{"formula": "Cu4In3Bi", "sg": "C2/m", "xc": "PET-MAD-S 1.6 (machine-learned potential)", "polycrystalline transverse sound velocity [km s⁻¹]": 1.455, "elastic-constant Debye temperature TD [K]": 182.9}